Task: estimate the WC result for BaSrW<sub>2</sub>O<sub>8</sub> in I-4, No. 82.
Answer: reciprocal of the direction-averaged inverse hole effective mass 2.597 m_0

Q: What does GGA-PBE give for CuBiSrO3 in Cmcm?
A: The reciprocal of the direction-averaged inverse hole effective mass is 1.353 m_0.